First-principles data

Sb3AsO6 [P21] by PBE+D3(BJ) -> hole effective mass (harmonic mean over directions) 1.405 m0, alloy formation enthalpy from the P21/c parent compounds As2O3 and Sb2O3 -7.704 meV/atom
As1 Co1 Li1 (001) [P4/nmm], 12.1 Å thick film by SevenNet-0 (machine-learned potential) -> E_surf 0.33 J m⁻²